First-principles data

DFT (PBE) run on In3AlNSb3 (Pmm2), -1% biaxial strain in the (001) plane finished: volume = 28.6 Å³ per atom